monoclinic hafnium oxide, S incorporated on the O sublattice adjacent to Y incorporated on the Hf sublattice (S_O–Y_Hf), net charge +3, at the O lattice position having 3 Hf atoms 2.04 to 2.14 Å away | DFT (r2SCAN) (remark: such values missed their lab check) | ΔE_B(O 1s) w.r.t. perfect bulk (initial-state approx., 1 atom, 4.6 Å from defect center) 0.91 eV
monoclinic zirconia, Ge incorporated on the Zr sublattice adjacent to Hf incorporated on the Zr sublattice (Ge_Zr–Hf_Zr), q = -2 | DFT (r2SCAN) (remark: such values missed their lab check) | ΔE_B(O 1s) w.r.t. perfect bulk (initial-state approx., 1 atom, 3.3 Å from defect center) -0.24 eV | ΔE_B(O 1s) w.r.t. perfect bulk (initial-state approx., 1 atom, 3.5 Å from defect center) -0.80 eV | ΔE_B(O 1s) w.r.t. perfect bulk (initial-state approx., 1 atom, 3.7 Å from defect center) -0.24 eV | ΔE_B(O 1s) w.r.t. perfect bulk (initial-state approx., 1 atom, 3.8 Å from defect center) -0.78 eV | ΔE_B(O 1s) w.r.t. perfect bulk (initial-state approx., 1 atom, 4.2 Å from defect center) -0.79 eV | ΔE_B(O 1s) w.r.t. perfect bulk (initial-state approx., 1 atom, 5.9 Å from defect center) -0.46 eV
hafnium silicate (HfSiO4) in I41/amd, Y incorporated on the Hf sublattice adjacent to H at an interstitial site (Y_Hf–H_i), q = 0 | DFT (r2SCAN) (remark: such values missed their lab check) | ΔE_B(O 1s) w.r.t. perfect bulk (initial-state approx., 1 atom, 3.0 Å from defect center) -0.43 eV | initial-state O 1s ΔBE referenced to the defect-free host (1 atom, distance to defect center 3.2 Å, algebraic minimum over 2 nonequivalent sites at that distance) -0.39 eV | initial-state ΔE_B(O 1s) w.r.t. perfect crystal (one atom at r = 3.2 Å from defect center, higher-valued of 2 site types at this r) 0.19 eV | ΔE_B(O 1s) w.r.t. perfect bulk (initial-state approx., 1 atom, 3.3 Å from defect center) -0.32 eV | ΔE_B(O 1s) w.r.t. perfect bulk (initial-state approx., 1 atom, 3.5 Å from defect center) 0.22 eV
HZO (HfZrO4) in Pc, C incorporated on the O sublattice adjacent to La incorporated on the Hf sublattice (C_O–La_Hf), +1 charge state, polar o-phase, Hf and Zr ordered on alternate (001) planes, O site with O–Hf = 2.12–2.24 Å (×2) and O–Zr = 2.15–2.26 Å (×2) | DFT (r2SCAN) (remark: such values missed their lab check) | ΔE_B(O 1s) w.r.t. perfect bulk (initial-state approx., 1 atom, 2.4 Å from defect center) -0.11 eV | initial-state O 1s ΔBE referenced to the defect-free host (1 atom, distance to defect center 2.5 Å, algebraic minimum over 2 nonequivalent sites at that distance) 0.19 eV | initial-state ΔE_B(O 1s) w.r.t. perfect crystal (one atom at r = 2.5 Å from defect center, higher-valued of 2 site types at this r) 1.76 eV | ΔE_B(O 1s) w.r.t. perfect bulk (initial-state approx., 1 atom, 2.6 Å from defect center) -0.08 eV | initial-state O 1s ΔBE referenced to the defect-free host (1 atom, distance to defect center 2.7 Å, algebraic minimum over 2 nonequivalent sites at that distance) 0.41 eV | initial-state ΔE_B(O 1s) w.r.t. perfect crystal (one atom at r = 2.7 Å from defect center, higher-valued of 2 site types at this r) 1.77 eV
hexagonal lanthanum oxide in P-3m1, Sr incorporated on the La sublattice adjacent to Y incorporated on the La sublattice (Sr_La–Y_La), q = -1 | DFT (r2SCAN) (remark: such values missed their lab check) | ΔE_B(O 1s) w.r.t. perfect bulk (initial-state approx., 1 atom, 1.3 Å from defect center) -0.37 eV | ΔE_B(O 1s) w.r.t. perfect bulk (initial-state approx., 1 atom, 1.9 Å from defect center) -0.23 eV | ΔE_B(O 1s) w.r.t. perfect bulk (initial-state approx., 1 atom, 3.0 Å from defect center) -0.16 eV | initial-state O 1s ΔBE referenced to the defect-free host (1 atom, distance to defect center 3.1 Å, algebraic minimum over 2 nonequivalent sites at that distance) -0.29 eV | initial-state ΔE_B(O 1s) w.r.t. perfect crystal (one atom at r = 3.1 Å from defect center, higher-valued of 2 site types at this r) -0.17 eV | ΔE_B(O 1s) w.r.t. perfect bulk (initial-state approx., 1 atom, 3.2 Å from defect center) -0.26 eV
monoclinic gallium oxide, Ca incorporated on the Ga sublattice adjacent to Cl incorporated on the O sublattice (Ca_Ga–Cl_O), charge 0, Ga position with CN 6 and d(Ga–O) = 1.94–2.07 Å, plus O position with CN 3 and d(O–Ga) = 1.84–1.94 Å | DFT (r2SCAN) (remark: such values missed their lab check) | ΔE_B(O 1s) w.r.t. perfect bulk (initial-state approx., 1 atom, 3.4 Å from defect center) -0.54 eV | initial-state O 1s ΔBE referenced to the defect-free host (1 atom, distance to defect center 3.8 Å, algebraic minimum over 2 nonequivalent sites at that distance) 0.08 eV | initial-state ΔE_B(O 1s) w.r.t. perfect crystal (one atom at r = 3.8 Å from defect center, higher-valued of 2 site types at this r) 0.31 eV | initial-state O 1s ΔBE referenced to the defect-free host (1 atom, distance to defect center 3.9 Å, algebraic minimum over 2 nonequivalent sites at that distance) -0.12 eV | initial-state ΔE_B(O 1s) w.r.t. perfect crystal (one atom at r = 3.9 Å from defect center, higher-valued of 2 site types at this r) 0.23 eV